ordered Al0.5Ga0.5P (P-4m2, No. 115), 3/3 SL | GFN1-xTB (tight binding) | V/N: 22 Å³ per atom